{"compound": "zinc-blende InP", "space_group": "F-43m", "system": "Pt on In's site", "method": "DD-RSH-CAM", "remark": "spin-orbit coupling matters here, and is left out; less sure for a partly filled d or f shell", "(+/0) level relative to the valence band maximum [eV]": 0.43, "(+/0) level's depth below the conduction band minimum [eV]": 1.02, "(0/−) level relative to the valence band maximum [eV]": 0.84, "(0/−) level's depth below the conduction band minimum [eV]": 0.61}
{"compound": "gaseous Ru(EtCp)", "system": "name: (ethylcyclopentadienyl)ruthenium", "method": "binary-encounter-Bethe (BEB) theory on Hartree-Fock orbitals with an ωB97M-V threshold", "remark": "not checked against measurements; Hartree-Fock's electronic state may differ from DFT's", "total electron ionization cross section at 50 eV [Å²]": 22.2, "total electron ionization cross section at 70 eV [Å²]": 23.3, "total electron ionization cross section at 100 eV [Å²]": 22.5, "total electron ionization cross section at 200 eV [Å²]": 17.9, "total electron ionization cross section at 500 eV [Å²]": 10.5, "total electron ionization cross section at 1000 eV [Å²]": 6.37}
{"compound": "amorphous Al2O3 with 7.2 OH per nm²", "system": "reaction C6H13S* + H* → HexSH at a full inhibitor layer of hexanethiol (bound by HexSH + OH* → C6H13S* + H2O; 4.5 per nm²), 1.11 nm² cell", "method": "transition-state theory on rev-vdW-DF2//r²SCAN+rVV10", "remark": "r2SCAN+rVV10 missed its lab check on layers' densities and losses; one patch of a glass that a learned potential made; the slab has a lower form", "lg(r_net / s⁻¹) per site, competing pathways excluded, T = 150 °C": -0.1, "lg(r_net / s⁻¹) per site, competing pathways excluded, T = 250 °C": 3.6, "lg(r_net / s⁻¹) per site, competing pathways excluded, T = 350 °C": 5.5, "lg(r_net / s⁻¹) per site, competing pathways excluded, T = 450 °C": 6.6}
{"compound": "a-In–Ga–Zn–O with cation ratio In:Ga:Zn = 3:1:2", "system": "O atom (of a hydroxyl; neighbours Ga at 1.84 Å (which has 4 O), In at 2.21 Å (6 O); H at 0.966 Å; 0.97 Å from the defect) at interstitial H (charge -1; as a hydroxyl; nearest metals Ga at 2.3 Å, In at 2.7 Å, In at 2.7 Å, Zn at 3.1 Å and In at 3.2 Å)", "method": "LAK ΔSCF on r²SCAN geometries", "remark": "a learned potential made the glass; metals trap two of the electrons, and in HSE06 such forms are almost never as stable as charge +1; includes a lasting rearrangement of the glass; without the cell's charged background, about 0.2 eV higher per unit of positive charge", "oxygen 1s core-level binding energy minus its mean value in the film without defects [eV]": 1.43}
{"compound": "Cu3Al", "space_group": "Pmmn", "system": "0.2 at.% excess Al, with the a axis shorter than b", "method": "r²SCAN + transition-state theory with r²SCAN vibrations", "remark": "this method missed its lab check on diffusion in compounds; leaves out a mechanism that could be faster; a lower path may exist", "activation energy for net-transport (non-tracer) diffusion of Al along the c axis at 300 °C [eV]": 1.80, "base-10 logarithm of the net-transport diffusion coefficient of aluminum along [001], as distinct from its tracer value, in cm²/s at 100 °C": -28.6, "base-10 logarithm of the net-transport diffusion coefficient of aluminum along [001], as distinct from its tracer value, in cm²/s at 300 °C": -20.2, "base-10 logarithm of the net-transport diffusion coefficient of aluminum along [001], as distinct from its tracer value, in cm²/s at 400 °C": -17.8, "Arrhenius pre-exponential term for net Al transport diffusivity along [001], not tracer diffusivity [cm²/s]": 4e-05, "c-axis diffusion activation volume of Al for net transport, not tracer diffusion [atomic volumes]": 0.84}
{"compound": "bare TiN(100)", "system": "reaction OctSH → C8H17S* + H* (by S-H scission, on the surface's metal atoms; OctSH = 1-octanethiol), 1.78 nm² cell", "method": "r²SCAN+rVV10", "remark": "not checked against measurements", "ΔE_rxn (separated reactants → adsorbed products, surface annealed) [eV]": -1.97}
{"compound": "decomposition SiCl₂I* → SiCl₂* + I* over Si-terminated IrSi(011), indexed with b < a < c", "method": "harmonic transition-state theory on r²SCAN+rVV10//rev-vdW-DF2", "remark": "the same calculation in rev-vdW-DF2 missed its lab check on barriers", "log10(kf/s⁻¹) at 200 °C": 11.1, "log10(kf/s⁻¹) at 300 °C": 11.3, "log10(kf/s⁻¹) at 400 °C": 11.5, "log10(k_rev/s⁻¹) at 300 °C, per site at unit coverages": 4.7}
{"compound": "In,Nb-codoped polar orthorhombic Hf₀.₅Zr₀.₅O₂ (Pca2₁) with 12.5% In and 12.5% Nb on the cation sites", "system": "stress-free, one quasi-random Hf12Zr12In4Nb4O64 cell, uniform polarization reversal with oxygen crossing the cation planes, through Pbcm", "method": "HSE06 on r²SCAN+rVV10 geometries", "remark": "not checked against measurements", "ΔEsw (switching barrier) [meV per formula unit]": 159.4}
{"compound": "unsupported 8-cation-layer (001) slab cleaved from ferroelectric o-ZrO₂ (Pca21)", "system": "polar axis c, with 1 × (F⁻ added on the positive face and O replaced by F on the negative face) per 27 Å² cell", "method": "r²SCAN+rVV10", "remark": "not checked against measurements", "out-of-plane distance between metal-ion layers 1 and 2, numbered from the positively poled face [Å]": 2.408, "out-of-plane distance between metal-ion layers 2 and 3, numbered from the positively poled face [Å]": 2.521, "out-of-plane distance between metal-ion layers 3 and 4, numbered from the positively poled face [Å]": 2.529, "out-of-plane distance between metal-ion layers 4 and 5, numbered from the positively poled face [Å]": 2.538, "out-of-plane distance between metal-ion layers 5 and 6, numbered from the positively poled face [Å]": 2.536, "out-of-plane distance between metal-ion layers 6 and 7, numbered from the positively poled face [Å]": 2.556}
{"compound": "Hhfac adsorbed on Ir(211)", "system": "Hhfac: hexafluoroacetylacetone (enol)", "method": "detailed balance with unit sticking on optB88-vdW//rev-vdW-DF2", "remark": "the same calculation in rev-vdW-DF2 missed its lab check on binding energies", "log10(kd/s⁻¹) for desorption at 200 °C": -6.5, "log10(kd/s⁻¹) for desorption at 300 °C": -2.1, "log10(kd/s⁻¹) for desorption at 400 °C": 1.0}
{"compound": "aqueous cleavage of the Si-N bond of Si(OH)3-NH2 (a cluster model of silicon nitride) by water (helped by NH4⁺)", "system": "3 further explicit waters, etchant at 1 mol/L, associative path", "method": "ωB97M-V/C-PCM//B3LYP-D4", "remark": "this method missed its lab check", "Gibbs free energy change from the separated reactants to the product complex at 25 °C [kJ/mol]": -27.0}
{"compound": "methylated a-SiO₂ representing SiOCH, with surface densities of 2.8 nm⁻² for Si-CH₃ and 1.4 nm⁻² for OH", "system": "inhibitor layer of aniline (bound by aniline → C6H6N* + H*, opening a bond of the surface), 1.45 nm² cell", "method": "ωB97M-V//r²SCAN+rVV10", "remark": "r2SCAN+rVV10 missed its lab check on layers' densities and losses; one patch of a glass that a learned potential made; sensitive to the site; the slab may have a lower form; this layer may not form", "coverage-dependent reaction energy per added molecule (0 to 0.7 molecules per nm²) [eV]": -0.97, "coverage-dependent reaction energy per added molecule (0.7 to 1.4 molecules per nm²) [eV]": -0.69, "coverage-dependent reaction energy per added molecule (1.4 to 2.1 molecules per nm²) [eV]": -0.44, "coverage-dependent reaction energy per added molecule (2.1 to 2.8 molecules per nm²) [eV]": -0.19, "coverage-dependent reaction energy per added molecule (2.8 to 3.4 molecules per nm²) [eV]": -0.44, "coverage-dependent reaction energy per added molecule (3.4 to 4.1 molecules per nm²) [eV]": -0.37}
{"compound": "W₂C", "space_group": "P3̄1m, no. 162", "system": "Si diffusion via vacancies, on W's site, paired with a vacancy of W, rich limits set by the pure elements or spontaneous vacancies, ignoring other compounds", "method": "r2SCAN", "remark": "this method missed its lab check; diffusion in real samples may be far faster", "activation energy for diffusion including vacancy formation in the tungsten-rich limit [eV]": 3.17, "activation energy for diffusion including vacancy formation in the carbon-rich limit [eV]": 3.13}
{"compound": "Cu(111) with an adatom", "system": "reaction CuCl(PF3)* → CuCl(PF3)(g) at the added Cu atom (originally bonded to 3 Cu), 1.37 nm² cell", "method": "RPBE//r²SCAN+rVV10", "remark": "not checked against measurements", "energy required for desorption of the etch product [eV]": 0.50}
{"compound": "adsorbate-free W(110)", "system": "surface W atom (bonded to 10 W, and to S of the adsorbate; 0.1 Å above the adsorbate-free surface's top heavy atom; one of 2 alike) beside intact adsorbed MeSH, coverage 0.88 per nm²", "method": "r²SCAN+rVV10", "remark": "at best metastable, as a reacted form is lower", "shortest W–W bond [Å]": 2.70, "maximum bond distance r_max(W–W) [Å]": 3.19, "surface–adsorbate W–S bond length [Å]": 2.43}
{"compound": "amorphous In-Ga-Zn oxide (In:Ga:Zn = 4:1:1)", "system": "Ga atom (with a share of the trapped electrons; neighbours O at 1.88, 1.89 and 1.98 Å; nearest metal In at 2.66 Å; 1.42 Å from the defect) at an O vacancy (charge 0; the missing O was bonded to 1 In and 2 Ga; nearest metals Ga at 1.4 Å, In at 1.9 Å, Ga at 2.0 Å, In at 3.5 Å and In at 3.6 Å)", "method": "r2SCAN", "remark": "not checked against measurements; a learned potential made the glass; with the core hole its sign may differ", "Ga 1s binding energy shift in the initial-state approximation, relative to the Ga mean in the pristine film [eV]": 0.23, "ΔEB(Ga 1s, initial state) with respect to the same site in the defect-free cell [eV]": 0.39}
{"compound": "Pt in place of one Si atom in the top plane of the Co/Si-terminated CoSi(100) surface", "method": "rev-vdW-DF2", "remark": "this method missed its lab check on pure metals; the clean slab may be magnetic", "E_f(Pt_Si) with respect to solid Pt and Si [eV]": 1.41}
{"compound": "gas-phase reaction TiBr4 + H2 → TiHBr3 + HBr", "method": "ωB97M-V//PBE0-D3(BJ)", "remark": "not checked against measurements", "reaction enthalpy ΔHr at T = 298 K [kJ/mol]": 151.7, "free energy change ΔG for the reaction at 298 K, 1 bar [kJ/mol]": 138, "free energy change ΔG for the reaction at 500 K, 1 bar [kJ/mol]": 128, "free energy change ΔG for the reaction at 700 K, 1 bar [kJ/mol]": 118}
{"compound": "ScPdGe", "space_group": "P6̄2m, no. 189", "system": "r2SCAN structure", "method": "r2SCAN", "ballistic-limit conductance per cross-sectional area, current crossing the (0001) plane [×10¹⁵ S/m²]": 0.595, "ballistic-limit conductance per cross-sectional area, current crossing the (101̄0) plane [×10¹⁵ S/m²]": 0.419, "ballistic-limit conductance per cross-sectional area, current crossing the (112̄0) plane [×10¹⁵ S/m²]": 0.420, "ballistic-limit conductance per cross-sectional area, current crossing the (101̄1) plane [×10¹⁵ S/m²]": 0.585}
{"compound": "the aqueous cleavage of the In-P bond of InCl2(H2O)-PH2 (a cluster model of InP) by HBr", "system": "3 further explicit waters, etchant at 1 mol/L, its parts already together, a path on which the metal first binds the new group", "method": "r²SCAN-D4/SMD//B3LYP-D4", "remark": "this method missed its lab check; includes the metal's uptake of water; the metal may hold too few waters", "Gibbs energy change ΔG for forming the prereaction complex from the separated reactants at 25 °C [kJ/mol]": 12.9, "first transition-state free energy referenced to the reactants at infinite separation (indium–bromine bond formation, 25 °C) [kJ/mol]": 24.5, "ΔG for forming the first intermediate, with the bond unbroken and a new non-water ligand on the metal, from the separate reactants at 25 °C [kJ/mol]": -13.0, "Gibbs free energy of the second transition state (H transfer) relative to the separated reactants at 25 °C [kJ/mol]": 23.9, "Gibbs energy of the 2nd intermediate with respect to the infinitely separated reactants at 25 °C (bond retained, new group other than water coordinated to the metal) [kJ/mol]": -21.1, "relative Gibbs energy of TS3 (In-P scission, 25 °C, separated reactants = 0) [kJ/mol]": -9.8}
{"compound": "c-Si", "system": "Zn_Si center, charge -1, spin 1/2, about Cs symmetry, nucleus: Si with 4 Si at 2.36 to 2.37 Å, 3.81 Å from the atom with the most spin, mean of 2 alike", "method": "HSE06", "remark": "the isotropic part lacks core polarization", "isotropic part of the ²⁹Si hyperfine tensor [MHz]": -16.5, "silicon-29 dipolar hyperfine coupling constant (A∥ − A_iso)/2 [MHz]": -4.89}
{"compound": "β-Sn (413) twin boundary", "method": "r2SCAN", "remark": "r2SCAN puts another bulk phase lower; a lower structure may exist; may depend on the cell's size", "maximum interstitial hole radius (hole center to nearest nucleus) [Å]": 2.69}
{"compound": "transfer of the cyclic ligand from Mo(cyclo[CCHCHCHCH])* to the Si-terminated Mo₃Si(110) surface, leaving a bare Mo adatom", "method": "harmonic transition-state theory on rev-vdW-DF2", "remark": "this method missed its lab check on barriers; a much lower path may exist", "log10(kf/s⁻¹) at 200 °C": -12.3, "log10(kf/s⁻¹) at 300 °C": -7.7, "log10(kf/s⁻¹) at 400 °C": -4.5, "log10(k_rev/s⁻¹) at 300 °C, per site at unit coverages": 5.3}
{"compound": "pre-reaction complex of the gas-phase oxidative addition Ni(CO)₃ + SiH₂Cl₂ → Ni(SiH₂Cl)Cl(CO)₃", "system": "singlet", "method": "ωB97M-V//ωB97X-D3(BJ)", "remark": "not checked against measurements", "relative enthalpy at 298 K (vs. separated reactants) [kJ/mol]": -27.0}